crystal; system; method; Al–Cl distance (bond formed in the reaction) [Å]; bond order (Mayer) of the Al–Cl bond formed on going from reactants to products
pre-reaction complex of the gas-phase ligand exchange Hf(CH3)3Cl + Al(CH3)3 → Hf(CH3)4 + Al(CH3)2Cl; singlet; ωB97X-D3(BJ); 4.39; 0.00
pre-reaction complex of the gas-phase ligand exchange MoH3Cl + AlH3 → MoH4 + AlH2Cl; triplet; ωB97X-D3(BJ); 4.84; 0.00
the product complex of the gas-phase ligand exchange CoCl2 + AlI3 → CoClI + AlClI2; quartet; ωB97X-D3(BJ); 2.19; 0.84
pre-reaction complex of the gas-phase ligand exchange WO(CH3)Cl3 + Al(CH3)3 → WO(CH3)2Cl2 + Al(CH3)2Cl; singlet; ωB97X-V; 4.31; 0.00